Calculated properties

## interstitial hydrogen in amorphous indium silicon oxide (In:Si = 5:1), averaged over all O with 2 In and 1 Si nearest neighbours
r²SCAN results
remark: a learned potential made the glass; not checked against measurements
energy offset from the mean O site, q = +1: 0.25 eV

## reaction Ir(EtCp)(chd)* → Ir(EtCp)* + chd* on Ir(111) precovered with 5.6 NH per nm², 1.61 nm² cell, chd: 1,3-cyclohexadiene
rev-vdW-DF2 results
remark: this method missed its lab check on clean surfaces' barriers; the layer rearranges into a lower form than its reference; the surface itself rearranges; counts from the reactant's rearranged layer; the top may be too high, as its layer is in a higher form than the reactant's; the search may have missed a lower arrangement of the layer; DFT didn't follow the whole path
activation energy (Ea) relative to the adsorbed reactant state: 2.29 eV

## cubic yttrium sesquioxide in Ia-3, oxygen-site vacancy adjacent to germanium replacing yttrium, charge -2, spin 1/2, on the Y site with 6 O at a mean 2.28 Å, about C1 symmetry, nucleus: O with 4 Y at 2.27 to 2.36 Å, 3.7 Å from the atom with the most spin
r²SCAN on HSE06 geometries results
quadrupolar coupling constant χ of oxygen-17: 0.86 MHz
Voronoi spin population of the atom: 0.035 electrons

## a-SiO2 surface at a coverage of 4.1 OH/nm², band of the O-H stretch of hydrogen-bonded OH bonded to Si (the higher in wavenumber of 2 such; one mode per cell) at the reacting site before the step O-H* + SiMe3(OMe) → O-SiMe2(OMe)* + CH4, A_cell = 1.5 nm²
GGA-PBEsol results
remark: one small patch, and a learned potential made the glass
average length of the bonds undergoing the stretching vibration: 0.994 Å

## a rearranged form of hydroxylated tetragonal SrTiO3(001), SrO-ended, with OH that bridge two Sr and lattice OH, after adsorbing 1.7 HF per nm², 1.21 nm² cell
r²SCAN+rVV10 results
mean Bader charge per added hydrogen atom bonded to 1 O: 0.63 e
average H–O bond length of added H bonded to 1 O: 0.998 Å

## gas-phase reaction Nb(N(CH3)2)5 + CH3 → Nb(CH3NCH2)(N(CH3)2)4 + CH4
r²SCAN-D4//ωB97X-D3(BJ) results
remark: the same calculation in ωB97M-V missed its lab check on activation energies
ΔH‡ (298 K, doublet path, vs. separated reactants): 12.4 kJ mol⁻¹

## surface reaction Hf(CH3O)(CH3)* → Hf(CH3O)* + CH3* on the Si termination of HfSi(210) indexed with b < c < a
rev-vdW-DF2 results
remark: this method puts whole depositions too far uphill
ΔE_rxn (species adsorbed separately): 1.08 eV

## aqueous-phase scission of the Si-N linkage of the cluster Si(NHSiH3)(NH2)2-NHSiH3 (model for Si3N4) by HO2⁻, keeping the anion's O-O bond unbroken, 3 additional explicit waters, etchant concentration 1 mol/L, associative mechanism, alternative to the lowest-energy path located
LC-ωPBE-D3(BJ)/SMD//B3LYP-D4 results
remark: this method missed its lab check; ωB97M-V's Si-N barriers are far below those from measured etch rates
largest free energy barrier at 25 °C measured from the reactants or any preceding minimum: 62.9 kJ mol⁻¹

## Cl migration along the Σ9 (221)[1-10] symmetrical tilt grain boundary in fcc Rh
RPBE results
remark: the same calculation in r2SCAN missed its lab check
energy of Cl in the substitutional position above its ground-state configuration there: 0.00 eV
relative energy of the substitutional Cl–vacancy pair on Rh sites, referenced to the most stable Cl state there: 0.39 eV
relative energy of the Cl interstitial or interstitialcy, referenced to the most stable Cl state there: 0.66 eV

## gas-phase reaction WOCl3F + HCl → WOCl4 + HF
CCSD(T)//ωB97X-D3(BJ) results
remark: the same calculation in ωB97M-V missed its lab check on activation energies; its basis overbinds saddles with such heavy atoms, so the barrier is probably too low
ΔH‡(298 K) relative to separated reactants on the singlet surface: 42.3 kJ mol⁻¹

## gas-phase insertion pathway from Ta(CH3)3Cl2 + SiCl2 to Ta(SiCl3)(CH3)3Cl
ωB97M-V//ωB97X-D3(BJ) results
remark: this method missed its lab check on transition metals' reaction enthalpies
enthalpy of reaction at 298 K: -77.5 kJ mol⁻¹
ΔGr at 1 bar and 100 °C: -9.9 kJ mol⁻¹
ΔGr at 1 bar and 200 °C: 8.2 kJ mol⁻¹
ΔGr at 1 bar and 300 °C: 26.0 kJ mol⁻¹
ΔGr at 1 bar and 400 °C: 43.6 kJ mol⁻¹

## the aqueous cleavage of the Si-N bond of Si(OSiH3)3-NHSiH3 (a cluster model of silicon oxynitride) by HF with HCl, 3 further explicit waters, etchant at 1 mol/L, its parts already together, associative path
ωB97M-V/SMD//B3LYP-D4 results
remark: this method missed its lab check
ΔE_elec of the reactant complex vs. separated reactants: -51.1 kJ mol⁻¹
Eel(TS1) − Eel(separated reactants) for Si–F bond formation with 2 H transfers: -43.0 kJ mol⁻¹
adduct-intermediate electronic energy measured from the reactants at infinite separation: -96.8 kJ mol⁻¹
electronic energy of the second saddle point (Si-N breaking) relative to the separated-reactant asymptote: -70.2 kJ mol⁻¹
product complex (PC) electronic energy relative to infinitely separated reactants: -136.4 kJ mol⁻¹